DFT results

tetragonal Cs$_4$KAu$_5$ in P4/mmm was studied in TASK, where its mean electron mass equals 0.33 electron masses.